Within r2SCAN, an In atom (bonded to 6 O; 3.86 Å from the defect) at an O vacancy holding one H (charge +1; as H on metal; the missing O was bonded to 2 Ga and 1 Zn; nearest metals Ga at 1.8 Å, Zn at 1.8 Å, Ga at 2.9 Å, Zn at 3.8 Å and Ga at 3.9 Å) in amorphous InGaZnO4 (remark: not checked against measurements; a learned potential made the glass; without the cell's charged background, about 0.2 eV higher per unit of positive charge; with the core hole its sign may differ) is found to have an initial-state In 1s binding-energy shift (relative to its element's mean in the defect-free film) of -0.19 eV and an initial-state In 1s binding-energy shift (relative to the same atom without the defect) of -0.02 eV. An In atom (bonded to 4 O; to 6 O without the defect; 2.55 Å from the defect) at an O vacancy holding one H (charge -1; as H on metal; the missing O was bonded to 3 In and 1 Ga; nearest metals In at 1.6 Å, In at 1.7 Å, In at 2.5 Å, In at 3.3 Å and In at 3.4 Å) in amorphous In-Ga-Zn-O (In:Ga:Zn = 4:1:1) was studied in r2SCAN (remark: not checked against measurements; a learned potential made the glass; it may ionize in a larger cell; metals trap two of the electrons, and in HSE06 such forms are almost never as stable as charge +1; without the cell's charged background, about 0.2 eV higher per unit of positive charge; with the core hole its sign may differ), where its initial-state In 1s binding-energy shift (relative to its element's mean in the defect-free film) equals 0.09 eV and its initial-state In 1s binding-energy shift (relative to the same atom without the defect) equals 0.17 eV. Within r2SCAN, an In atom (bonded to 5 O; 2.57 Å from the defect) at an O vacancy holding one H (charge +1; as H on metal; the missing O was bonded to 2 In and 2 Zn; nearest metals Zn at 1.8 Å, Zn at 2.0 Å, In at 2.3 Å, In at 2.6 Å and Ga at 3.4 Å) in amorphous In-Ga-Zn-O (In:Ga:Zn = 2:1:1) (remark: not checked against measurements; a learned potential made the glass; without the cell's charged background, about 0.2 eV higher per unit of positive charge; with the core hole its sign may differ) is found to have an initial-state In 1s binding-energy shift (relative to its element's mean in the defect-free film) of 0.45 eV and an initial-state In 1s binding-energy shift (relative to the same atom without the defect) of 0.31 eV. Within r2SCAN, an In atom (bonded to 5 O; 3.75 Å from the defect) at an O vacancy holding two H (charge +2; as one H on metal and a hydroxyl; the missing O was bonded to 1 In, 1 Ga and 1 Zn; nearest metals Zn at 1.7 Å, Ga at 2.0 Å, In at 2.8 Å, Zn at 3.3 Å and Zn at 3.3 Å) in amorphous In-Ga-Zn-O (In:Ga:Zn = 5:1:6) (remark: not checked against measurements; a learned potential made the glass; without the cell's charged background, about 0.2 eV higher per unit of positive charge; with the core hole its sign may differ) is found to have an initial-state In 1s binding-energy shift (relative to its element's mean in the defect-free film) of -0.07 eV and an initial-state In 1s binding-energy shift (relative to the same atom without the defect) of -0.10 eV. Within r2SCAN, an In atom (bonded to 5 O; 3.74 Å from the defect) at an O vacancy holding two H (charge 0; as two H on metals; the missing O was bonded to 2 In and 2 Zn; nearest metals In at 2.1 Å, Zn at 2.2 Å, Zn at 2.3 Å, In at 2.3 Å and Zn at 3.3 Å) in a-InZnO (In:Zn = 2:1) (remark: not checked against measurements; a learned potential made the glass; with the core hole its sign may differ) is found to have an initial-state In 1s binding-energy shift (relative to its element's mean in the defect-free film) of -0.55 eV and an initial-state In 1s binding-energy shift (relative to the same atom without the defect) of -0.04 eV. An In atom (bonded to 5 O and 1 H; to 5 O without the defect; 1.94 Å from the defect) at interstitial H (charge -1; as H on metal; nearest metals Zn at 1.7 Å, In at 1.9 Å, Zn at 2.5 Å, Ga at 3.0 Å and In at 3.1 Å) in amorphous In-Ga-Zn oxide (In:Ga:Zn = 3:1:1) was studied in r2SCAN (remark: not checked against measurements; a learned potential made the glass; usually not the lowest form at this charge; without the cell's charged background, about 0.2 eV higher per unit of positive charge; with the core hole its sign may differ), where its initial-state In 1s binding-energy shift (relative to its element's mean in the defect-free film) equals 0.02 eV and its initial-state In 1s binding-energy shift (relative to the same atom without the defect) equals -0.36 eV. An In atom (bonded to 5 O; 3.31 Å from the defect) at an O vacancy (charge 0; the missing O was bonded to 1 In and 2 Ga; nearest metals Ga at 1.6 Å, Ga at 1.7 Å, In at 2.2 Å, In at 3.3 Å and Ga at 3.5 Å) in a-InGaO (In:Ga = 1:2) was studied in r2SCAN (remark: not checked against measurements; a learned potential made the glass; with the core hole its sign may differ), where its initial-state In 1s binding-energy shift (relative to its element's mean in the defect-free film) equals 0.14 eV and its initial-state In 1s binding-energy shift (relative to the same atom without the defect) equals -0.14 eV. Within r2SCAN, an In atom (bonded to 5 O; 3.82 Å from the defect) at an O vacancy (charge +2; the missing O was bonded to 1 In and 2 Zn; nearest metals Zn at 2.2 Å, In at 2.6 Å, Zn at 2.9 Å, Zn at 3.2 Å and In at 3.2 Å) in amorphous In-Ga-Zn-O (In:Ga:Zn = 3:1:2) (remark: not checked against measurements; a learned potential made the glass; without the cell's charged background, about 0.2 eV higher per unit of positive charge; with the core hole its sign may differ) is found to have an initial-state In 1s binding-energy shift (relative to its element's mean in the defect-free film) of 0.40 eV and an initial-state In 1s binding-energy shift (relative to the same atom without the defect) of 0.12 eV.